[r2SCAN+U (U by linear response)] Cs2MnCl6 (Fm-3m), element: Mn: band gap calculated with r2SCAN+U using its own U and without V = 0.72 eV